Computed values

| crystal | space group | system | method | remark | result |
|---|---|---|---|---|---|
| InGaZnO<sub>4</sub> quenched into the amorphous state at 3 K ps⁻¹ | - | O atom (bonded to 2 In and 2 Zn; 3.53 Å from the defect) at an O vacancy (charge +2; the missing O was bonded to 1 In and 2 Ga; nearest metals Ga at 2.4 Å, Zn at 2.7 Å, Ga at 2.7 Å, In at 2.8 Å and Zn at 2.8 Å) | r2SCAN | not checked against measurements; a learned potential made the glass; without the cell's charged background, about 0.2 eV higher per unit of positive charge; with the core hole its sign may differ | O 1s XPS binding energy shift (initial-state approximation) referenced to the mean of all O sites in the defect-free film 0.24 eV; ΔE<sub>B</sub>(O 1s, initial state) with respect to the same site in the defect-free cell 0.09 eV |
| single W adatom on the Cu(100) surface whose outermost layer is one-quarter Mn | - | - | RPBE | not checked against measurements; the adatom is metastable, as it's lower once it enters or rearranges the surface; functionals disagree on its spin; the added element's arrangement is assumed | E<sub>a</sub> (exchange mechanism, adatom with surface atom) 0.636 eV |
| bare tungsten(110) | - | H2 adsorbed on a full inhibitor layer of methanesulfonic acid (bound by MeSO3H → CH3SO3* + ½ H2; 6.1 per nm²), 1.48 nm² supercell, gas pressure 10 Pa | transition-state theory on rev-vdW-DF2//r²SCAN+rVV10 | r2SCAN+rVV10 missed its lab check on layers' densities and losses | log10(equilibrium coverage) of the molecularly adsorbed species at 250 °C, as a fraction of sites and with reactions neglected -7.7 |
| unimolecular gas-phase decomposition of W(PH<sub>3</sub>) to W + PH<sub>3</sub> | - | - | PBE0-D3(BJ)//ωB97X-D3(BJ) | not checked against measurements; includes a large, rough spin-orbit shift; a ground state's spin is unsure; the neutral has a lower form | bond dissociation energy at 0 K 0.68 eV |
| gas-phase reaction Co(MeCp)2 + NH3 → Co(MeCp)(NH2) + MeCpH | - | - | ωB97M-V//PBE0-D3(BJ) | not checked against measurements; unsure, as CCSD(T) disagrees; a ground state's spin is unsure | ΔH_298K for the reaction 122.8 kJ/mol; ΔG<sub>rxn</sub> at 298 K and 1 bar 102 kJ/mol; ΔG<sub>rxn</sub> at 500 K and 1 bar 88 kJ/mol; ΔG<sub>rxn</sub> at 700 K and 1 bar 74 kJ/mol |
| amorphous oxide with a metal composition of In:Ga:Zn = 1:3:6 | - | H atom (neighbours Zn at 1.70 Å (which has 4 O), In at 2.30 Å (4 O); nearest O at 2.31 and 2.46 Å) at interstitial H (charge 0; as H on metal; nearest metals Zn at 1.7 Å, In at 2.3 Å, Zn at 2.5 Å, Ga at 2.6 Å and Ga at 3.2 Å) | r2SCAN | a learned potential made the glass; the structure isn't a minimum in HSE06; this form is never the stable one in HSE06 | s-like net spin within the atom's PAW radius 0.209 electrons |
| gaseous Al(NMe2)2 | - | name: bis(dimethylamido)aluminium | r²SCAN-D4//ωB97X-D3(BJ) | not checked against measurements | IP_vert 7.17 eV; ionization energy (adiabatic) 6.43 eV; E(neutral) − E(anion) with both at the neutral equilibrium geometry 0.63 eV; adiabatic EA 1.04 eV; first VDE of the corresponding monoanion 1.33 eV |
| a-SiC:H (42 at.% H, Si<sub>40</sub>C<sub>44</sub>H<sub>60</sub>) | - | reaction Si-Si + H2O → Si-OH + H-Si of one molecule with one Si-Si bond, at one 2.41 Å bond picked as typical, with the attacked Si bonded to 3 C and 1 Si, and the leaving Si to 3 C and 1 Si at angles of 100°, 104° and 118° to the bond, before the molecule comes | r²SCAN+rVV10 | the glass is a bond-switching model | attacked-Si Bader charge 2.09 e; QTAIM charge of the leaving Si atom 1.99 e |
| elementary step HCOOH* → HCOO* + H* on EtCp-covered Ru(0001) (1.3 EtCp nm⁻²) | - | slab area 1.59 × 10⁻¹⁴ cm² per cell | rev-vdW-DF2 | this method missed its lab check on clean surfaces' barriers; the clean surface's cell may differ in width | ΔE<sub>TS</sub> relative to the clean surface (gas-phase reference for both) -0.08 eV |
| V2AlC | P63/mmc | interstitial H, another low site, H next to 1 Al and 3 V, 1.53 Å from the nearest ideal Al site | r²SCAN+rVV10 on rescaled r²SCAN geometries | not checked against measurements | relative energy (above r2SCAN's most stable site, which has H next to 3 V and 3 Al and 1 C; without zero-point energy) 0.08 eV |
| Al | Fm-3m | Ru-H pair (Ru on Al's site and interstitial H), 108-site supercell, 3.34 Å apart, sharing 3 host neighbours, H beside 6 Al | RPBE on rescaled r²SCAN geometries | not checked against measurements; takes r2SCAN's k-mesh correction, which is too large for this functional | binding energy (positive for attraction) -0.079 eV |
| α-quartz SiO2 | P3221 | C on Si's site, charge 0, atom: Si with 4 O at 1.62 to 1.64 Å, 2.9 Å from the defect | r²SCAN ΔSCF | such values missed their lab check; the frozen core may make Si's shifts 10 to 20% too large | Si 2p core-level binding energy shift from the defect-free crystal 0.25 eV; Si 2p BE shift due to initial-state effects, relative to the perfect lattice 0.31 eV; final-state contribution to the Si 2p core-level shift relative to the perfect crystal -0.06 eV |
| bare monoclinic HfO2(-111) | - | surface Hf atom (bonded to 6 O, and to N of the adsorbate; 0.9 Å below the adsorbate-free surface's top heavy atom; one of 3 alike) beside the adsorbed product of the step HfCp(NMe2)3 → Hf(C5H5)(NMe2)2* + NMe2*, coverage 0.76 per nm² | r²SCAN ΔSCF on r²SCAN+rVV10 geometries | its lab check passed, but had no case like this; the product may have lower forms; less sure for a transition metal in a compound | E<sub>B</sub>(Hf 4f7/2) − E<sub>B</sub>(substrate Hf 4f7/2) -0.10 eV; Hf 4f7/2 core-level shift excluding final-state screening, relative to the same line of the substrate -0.08 eV; Hf 4f7/2 core-level shift from the substrate line (final-state part only) -0.02 eV |
| Cu<sub>2</sub>O(100) with 5.6×10¹⁴ cm⁻² bridging OH (copper native oxide model) | - | reaction HfCl4 → HfCl3* + Cl* at a full inhibitor layer of bis(dimethylamino)dimethylsilane (bound by SiMe2(NMe2)2 + H* → SiC4H12N* + C2H7N; 1.4 per nm²), 1.43 nm² of surface per supercell | HSE06-D3(BJ)//r²SCAN+rVV10 | not checked against measurements; in the adsorbed product the ligand only bridges to the surface | energy of the adsorbed products relative to the separated reactants -1.30 eV |
| pair of neutral Kr and Ta atoms in vacuum | - | lowest electronic state found, positive when Ta carries the partial positive charge | scalar-relativistic r²SCAN | - | dipole at 1.4 Å internuclear separation -0.55 D; dipole at 1.5 Å internuclear separation -0.71 D; dipole at 1.6 Å internuclear separation -0.98 D; dipole at 1.8 Å internuclear separation -1.49 D; dipole at 2 Å internuclear separation -2.08 D; dipole at 2.2 Å internuclear separation -1.92 D |
| dissociation of adsorbed NO into adsorbed N and adsorbed O on Si-terminated RhSi(011) with the MnP structure (b < a < c setting) | - | - | harmonic transition-state theory on r²SCAN+rVV10//rev-vdW-DF2 | the same calculation in rev-vdW-DF2 missed its lab check on barriers | log10 k<sub>fwd</sub> (s⁻¹) at 200 °C 9.3; log10 k<sub>fwd</sub> (s⁻¹) at 300 °C 10.0; log10 k<sub>fwd</sub> (s⁻¹) at 400 °C 10.5; log10 of the reverse rate coefficient in s⁻¹ per surface site at 300 °C, for unit coverages of the reacting species -0.9 |
| N on O's site with added H near the interface of amorphous Al2O3 on bixbyite In2O3(001) | - | 7.2 Å into the bixbyite In2O3 from interface 1 | HSE06 | one site in one model | net spin magnetic moment in charge state 0 0.00 μ_B |
| BN | F-43m, No. 216 | As<sub>B</sub>, charge state +2, free-carrier scattering neglected | PBEsol (partly with r²SCAN force constants) + T-matrix and Boltzmann transport | the same calculation in r2SCAN missed its lab check on dopants that give free carriers; the defect's scattering is probably a little low; from a small supercell, whose images affect the defect strongly | lattice contribution to the thermal conductivity at 300 K with 1 × 10¹⁷ defects per cm³ 864 W m-1 K-1; κ<sub>L</sub> at 300 K with 1 × 10¹⁸ defects/cm³ 828 W m-1 K-1; lattice thermal conductivity at 300 K for a defect concentration of 1 × 10¹⁹ cm⁻³ 671 W m-1 K-1; phonon thermal conductivity at 300 K and a defect density of 1 × 10²⁰ cm⁻³ 352 W m-1 K-1; lattice part of the thermal conductivity at 300 K with 1 × 10²¹ defects per cm³ 108 W m-1 K-1 |
| clean Si(100)-p(2×2) with buckled dimers | - | one impact of a neutral 50 eV Ar atom, incident at 75° from the normal, on a line that passes 0.90 Å from Si at the top and 1.96 Å from Si 0.7 Å below the top, slab at 0 K, depths below the host's highest atom, negative above it | r²SCAN molecular dynamics | one trajectory, not a mean | ΔE<sub>pot</sub>(t = 0.8 fs) 0.00 eV; ΔE<sub>pot</sub>(t = 5 fs) 0.07 eV; ΔE<sub>pot</sub>(t = 9.2 fs) 0.26 eV; ΔE<sub>pot</sub>(t = 13.4 fs) 0.52 eV; ΔE<sub>pot</sub>(t = 17.6 fs) 0.63 eV; ΔE<sub>pot</sub>(t = 21.8 fs) 0.48 eV |
| α-Al<sub>2</sub>O<sub>3</sub> | R-3c, No. 167 | Al<sub>i</sub>, charge +3, atom: Al with 6 O at 1.85 Å and 2 Al at 2.31 Å, part of the defect | r²SCAN ΔSCF | such values missed their lab check, which had only other elements | Al 2p core-level binding energy shift from the defect-free crystal 1.43 eV; Al 2p BE shift due to initial-state effects, relative to the perfect lattice 1.59 eV; final-state contribution to the Al 2p core-level shift relative to the perfect crystal -0.16 eV |
| Ni(Me-amd)2 adsorbed on Si-terminated NiSi2(111) | - | Me-amd: N,N'-dimethylacetamidinate | rev-vdW-DF2 | - | shortest adsorbate-to-substrate Ni–Si bond distance 2.30 angstrom; nearest-neighbour distance from adsorbate Ni to surface Ni 2.45 angstrom; shortest adsorbate-to-substrate N–Si bond distance 1.80 angstrom; longest carbon-nitrogen bond length in the adsorbate 1.47 angstrom; internal C-C bond length of the adsorbate 1.51 angstrom; longest nickel-nitrogen bond length in the adsorbate 1.97 angstrom |
| BaF<sub>2</sub> (111) | - | reaction Ba* + F* + HI(g) → BaI* + HF(g) at a top Ba atom (originally bonded to 7 F), periodic surface cell, 1.48 nm² in area | r²SCAN+rVV10 | not checked against measurements | reaction energy of the ligand's uptake -0.38 eV |
| reaction CF<sub>3</sub>CH<sub>2</sub>OH(g) + e⁻ → CF<sub>3</sub>CH<sub>2</sub>(g) + OH⁺(g) + 2e⁻ | - | parent molecule: 2,2,2-trifluoroethanol | r²SCAN-D4//ωB97X-D3(BJ) | - | thermochemical threshold at 0 K 16.74 eV |
| cubic ZrH<sub>2</sub> | - | geometry optimized at the r²SCAN level | PBEsol | the lattice has imaginary phonons at 295 K in one or more functionals | ρ₀ × λ, isotropic constant electron mean free path 13.3 ×10⁻¹⁶ Ω m² |